DFT (r2SCAN) predicts that Ta2Nb3 [Fmmm] (element: Nb) has a mean screening shift of the Nb 3d5/2 core level of -0.01 eV.